## Sn substituting for Ir at the Σ3 (112)[1-10] symmetric tilt grain boundary in CsCl-type IrAl, most stable site, one solute atom per 0.88 nm²
r2SCAN meta-GGA results
d_min(Sn-Ir) at the Sn solute: 2.61 Å
d_min(Sn-Al) at the Sn solute: 2.73 Å
Q_Bader(Sn solute): -0.04 e
volume of the Voronoi polyhedron around the Sn solute: 15.4 Å³